DFT results

[DFT (r2SCAN)] SrNb3O6 (space group P6322), no spin: heat of formation = -2.85 eV atom⁻¹
[DFT (r2SCAN)] Mg5Ni3Mn2O9 (space group P4/mmm): magnetic moment per atom = 0.00 μ_B/atom
[DFT (r2SCAN)] CdVF4 (space group P21/c): ρ_calc = 5.31 g cm⁻³, formation energy ΔE_cp relative to the most competing phases = 67 meV/atom, cohesion energy = 4.29 eV atom⁻¹, N(E_F) = 0.04 per eV per atom
[DFT (r2SCAN)] Zr6SnSi (space group Pm-3): ρ_calc = 6.78 g cm⁻³, cohesion energy = 5.62 eV atom⁻¹, N(E_F) = 1.06 per eV per atom